First-principles data

According to mBJ, rhombohedral O12 W1 Y6 (space group No. 148) (external pressure of 12 GPa) has a calculated lowest direct bandgap of 3.951 eV.